Calculated properties

We ran r2SCAN-D4/SMD//B3LYP-D4 on the conversion of HF and SiH(SiH₃)₂(OSiH₃) to SiHF(SiH₃)(OSiH₃) and SiH₄ in an aqueous medium (undissociated molecules at 1 mol/L in pure water, no explicit solvent) (remark: checked against only a few measurements; the continuum hydrates HF too weakly) and found that its reaction Gibbs energy ΔrG at 25 °C is -135.6 kJ mol⁻¹.
We ran LC-ωPBE-D3(BJ)/SMD//B3LYP-D4 on the formation of HfCl(NH₂)₃ and Hf(NH₂)₄ from HCl and Hf(NH₂)₃(NHHf(NH₂)₃) in an aqueous medium (undissociated molecules at 1 mol/L in pure water, no explicit solvent) (remark: checked against only a few measurements) and found that its reaction Gibbs energy ΔrG at 25 °C is -110.1 kJ mol⁻¹.
We ran PBE0-D3(BJ)/SMD//B3LYP-D4 on the aqueous reaction HF + GeH(OH)(SiH3)2 → H2 + GeF(OH)(SiH3)2 (undissociated molecules at 1 mol/L in pure water, no explicit solvent) (remark: checked against only a few measurements; the continuum hydrates HF too weakly) and found that its reaction Gibbs energy ΔrG at 25 °C is -37.5 kJ mol⁻¹.
We ran ωB97M-V/C-PCM//B3LYP-D4 on the aqueous reaction HOOCCOOH + Sn(OH)3(OGa(OH)2(H2O)) → Sn(OH)3(OC(O)(C(O)(OH))) + Ga(OH)3(H2O) (undissociated molecules at 1 mol/L in pure water, no explicit solvent) (remark: checked against only a few measurements) and found that its reaction Gibbs energy ΔrG at 25 °C is 0.0 kJ mol⁻¹.
We ran PBE0-D3(BJ)/SMD//B3LYP-D4 on the conversion of H₂O and Al(OH)₂(SbH₂)(H₂O) to Al(OH)₃(H₂O) and SbH₃ in an aqueous medium (undissociated molecules at 1 mol/L in pure water, no explicit solvent) (remark: checked against only a few measurements) and found that its reaction Gibbs energy ΔrG at 25 °C is -72.1 kJ mol⁻¹.
When HF(aq) + Y(OH)₂(OY(OH)₂(H₂O))(H₂O)(aq) → YF(OH)₂(H₂O)(aq) + Y(OH)₃(H₂O)(aq) (undissociated molecules at 1 mol/L in pure water, no explicit solvent) is calculated with ωB97M-V/C-PCM//B3LYP-D4 (remark: checked against only a few measurements), the reaction Gibbs energy ΔrG at 25 °C is -15.6 kJ mol⁻¹.
We ran ωB97M-V/SMD//B3LYP-D4 on the formation of Si(NH₂)₄ and SiH₃(NHSiH₃) from NH₃ and Si(NH₂)₃(N(SiH₃)₂) in an aqueous medium (undissociated molecules at 1 mol/L in pure water, no explicit solvent) (remark: checked against only a few measurements) and found that its reaction Gibbs energy ΔrG at 25 °C is 11.4 kJ mol⁻¹ and its electronic reaction energy ΔE is 25.3 kJ mol⁻¹.
When the conversion of H₂O and GeH₂(SiH₃)₂ to GeH₂(OH)(SiH₃) and SiH₄ in an aqueous medium (undissociated molecules at 1 mol/L in pure water, no explicit solvent) is calculated with r2SCAN-D4/SMD//B3LYP-D4 (remark: checked against only a few measurements), the reaction Gibbs energy ΔrG at 25 °C is 2.0 kJ mol⁻¹.
We ran DLPNO-CCSD(T)/CBS//B3LYP-D4 plus ωB97M-V/SMD solvation on the aqueous reaction CH3COOH + Si(OH)(NH2)2(NHSiH3) → Si(OH)(NH2)2(OC(O)(CH3)) + SiH3(NH2) (undissociated molecules at 1 mol/L in pure water, no explicit solvent) (remark: checked against only a few measurements) and found that its reaction Gibbs energy ΔrG at 25 °C is -23.1 kJ mol⁻¹.
We ran LC-ωPBE-D3(BJ)/SMD//B3LYP-D4 on the aqueous reaction Si(OH)3(NHCH3) + HF → CH3(NH2) + SiF(OH)3 (undissociated molecules at 1 mol/L in pure water, no explicit solvent) (remark: checked against only a few measurements; the continuum hydrates HF too weakly) and found that its reaction Gibbs energy ΔrG at 25 °C is -80.7 kJ mol⁻¹.
When the aqueous reaction HF + Sn(OH)3(OIn(OH)2(H2O)) → In(OH)3(H2O) + SnF(OH)3 (undissociated molecules at 1 mol/L in pure water, no explicit solvent) is calculated with ωB97M-V/SMD//B3LYP-D4 (remark: checked against only a few measurements; the continuum hydrates HF too weakly), the reaction Gibbs energy ΔrG at 25 °C is -26.0 kJ mol⁻¹ and the electronic reaction energy ΔE is -1.2 kJ mol⁻¹.
We ran ωB97M-V/C-PCM//B3LYP-D4 on the aqueous reaction H3PO4 + In(OH)2(OGa(OH)2(H2O))(H2O) → P(O)(OH)2(OIn(OH)2(H2O)) + Ga(OH)3(H2O) (undissociated molecules at 1 mol/L in pure water, no explicit solvent) (remark: checked against only a few measurements) and found that its reaction Gibbs energy ΔrG at 25 °C is 4.4 kJ mol⁻¹.
When the aqueous reaction HOOCCOOH + Zn(OH)(OGa(OH)2(H2O))(H2O)2 → Ga(OH)2(OC(O)(C(O)(OH)))(H2O) + Zn(OH)2(H2O)2 (undissociated molecules at 1 mol/L in pure water, no explicit solvent) is calculated with LC-ωPBE-D3(BJ)/SMD//B3LYP-D4 (remark: checked against only a few measurements), the reaction Gibbs energy ΔrG at 25 °C is 42.9 kJ mol⁻¹.
When the aqueous reaction Si(NH2)4 + H2SO4 → NH3 + Si(NH2)3(OS(O)2(OH)) (undissociated molecules at 1 mol/L in pure water, no explicit solvent) is calculated with LC-ωPBE-D3(BJ)/SMD//B3LYP-D4 (remark: checked against only a few measurements), the reaction Gibbs energy ΔrG at 25 °C is -135.4 kJ mol⁻¹.
When the conversion of CH₃C(O)OOH and SiH(GeH₃)(SiH₃)₂ to CH₃COOH and Si(OH)(GeH₃)(SiH₃)₂ in an aqueous medium (undissociated molecules at 1 mol/L in pure water, no explicit solvent) is calculated with PBE0-D3(BJ)/SMD//B3LYP-D4 (remark: checked against only a few measurements), the reaction Gibbs energy ΔrG at 25 °C is -387.8 kJ mol⁻¹.
We ran LC-ωPBE-D3(BJ)/SMD//B3LYP-D4 on the conversion of HCl and Si(OH)(NHSiH₃)₃ to SiH₃(NH₂) and SiCl(OH)(NHSiH₃)₂ in an aqueous medium (undissociated molecules at 1 mol/L in pure water, no explicit solvent) (remark: checked against only a few measurements) and found that its reaction Gibbs energy ΔrG at 25 °C is -25.9 kJ mol⁻¹.
We ran PBE0-D3(BJ)/SMD//B3LYP-D4 on the aqueous reaction H8N4Si2 (SMILES N[Si]1(N)N[SiH2]N1) + H3PO4 → Si(NH2)2(NHSiH2NH2)(OP(O)(OH)2) (undissociated molecules at 1 mol/L in pure water, no explicit solvent) (remark: checked against only a few measurements) and found that its reaction Gibbs energy ΔrG at 25 °C is -129.8 kJ mol⁻¹.
We ran ωB97M-V/C-PCM//B3LYP-D4 on the conversion of NH₃ and Ge(OH)₂(SiH₃)₂ to Ge(OH)₂(NH₂)(SiH₃) and SiH₄ in an aqueous medium (undissociated molecules at 1 mol/L in pure water, no explicit solvent) (remark: checked against only a few measurements) and found that its reaction Gibbs energy ΔrG at 25 °C is -12.5 kJ mol⁻¹.
When the conversion of Si(OH)₃(OCH₂CH₃) and H₂O to CH₃CH₂OH and Si(OH)₄ in an aqueous medium (undissociated molecules at 1 mol/L in pure water, no explicit solvent) is calculated with PBE0-D3(BJ)/SMD//B3LYP-D4 (remark: checked against only a few measurements), the reaction Gibbs energy ΔrG at 25 °C is -10.3 kJ mol⁻¹.
We ran PBE0-D3(BJ)/SMD//B3LYP-D4 on the aqueous reaction HF + H8O13Si8 (SMILES O[Si]12O[SiH]3O[SiH]4O[SiH]5O[SiH](O3)O[SiH](O[SiH](O5)O[SiH](O4)O1)O2) → H9FO13Si8 (SMILES O[SiH]1O[SiH]2O[SiH]3O[SiH](O1)O[SiH]1O[SiH](O3)O[SiH](O2)O[Si](O)(F)O1) (undissociated molecules at 1 mol/L in pure water, no explicit solvent) (remark: checked against only a few measurements; the continuum hydrates HF too weakly) and found that its reaction Gibbs energy ΔrG at 25 °C is -9.8 kJ mol⁻¹.
When the conversion of SiF(OSiH₃)₃ and H₂O to HF and Si(OH)(OSiH₃)₃ in an aqueous medium (undissociated molecules at 1 mol/L in pure water, no explicit solvent) is calculated with ωB97M-V/C-PCM//B3LYP-D4 (remark: checked against only a few measurements), the reaction Gibbs energy ΔrG at 25 °C is 30.3 kJ mol⁻¹.
When the aqueous reaction C2H10O3Si3 (SMILES C[Si]1(C)O[SiH2]O[SiH2]O1) + H2O → Si(OH)(CH3)2(OSiH2OSiH2OH) (undissociated molecules at 1 mol/L in pure water, no explicit solvent) is calculated with ωB97M-V/C-PCM//B3LYP-D4 (remark: checked against only a few measurements), the reaction Gibbs energy ΔrG at 25 °C is 11.7 kJ mol⁻¹.
We ran ωB97M-V/C-PCM//B3LYP-D4 on the aqueous reaction SiH(NH2)2(NHSiH3) + H3PO4 → SiH3(NH2) + P(O)(OH)2(OSiH(NH2)2) (undissociated molecules at 1 mol/L in pure water, no explicit solvent) (remark: checked against only a few measurements) and found that its reaction Gibbs energy ΔrG at 25 °C is -51.5 kJ mol⁻¹.
We ran PBE0-D3(BJ)/SMD//B3LYP-D4 on the conversion of HF and SiF₂(NH₂)(NHSiH₃) to SiH₃(NH₂) and SiF₃(NH₂) in an aqueous medium (undissociated molecules at 1 mol/L in pure water, no explicit solvent) (remark: checked against only a few measurements; the continuum hydrates HF too weakly) and found that its reaction Gibbs energy ΔrG at 25 °C is -54.3 kJ mol⁻¹.